Simulation summary

* ScGeSe (P4/nmm), (100) surface, 7.3 Å film: HSE06 ionization energy 5.33 eV
* Ag2Cu3F8 (110) surface (C2/m), 15.3 Å thick film: r2SCAN (remark: doubtful: the cells may differ in a second way, such as a distortion that only some of them made, so their differences needn't come from the stated change) ionization energy 6.54 eV
* Ba2Li3N4Ta (001) surface (C2/c), 19.2 Å thick film: BEEF-vdW ionization energy 3.29 eV
* GaN, slab cut parallel to the (110) plane, thickness of about 8 Å, with substitution of the outermost Ga by Sc: HSE06 ionization energy 3.45 eV
* RbS4TlY2 (11-20) surface (P-6m2), 4.0 Å thick film: HISS ionization energy 6.23 eV
* Si2Te2I (P-1), sheet, 4 layers: mTASK ionization energy 5.00 eV
* Sn3GeSi2 (Cm), (010) surface, 6.4 Å film, hydrogen-capped: r2SCAN ionization energy 4.79 eV
* InS3Si (P-31m), 2D form, N = 2 layers: HSE12s ionization energy 6.94 eV
* AcAsOZn (101) surface (P4/nmm), 11.3 Å thick film: HSE06 ionization energy 2.90 eV
* Cu2CdGeS4 (I-42m), (100) surface, 13.6 Å film: HSE12s ionization energy 6.65 eV
* As2AuCs3K2 (11-20) surface (R-3m), 8.9 Å thick film: PBEsol ionization energy 2.29 eV
* WMo2Se4Te2 (Cm), sheet, 1 layer: r²SCAN+D3(BJ) (remark: doubtful) ionization energy 5.58 eV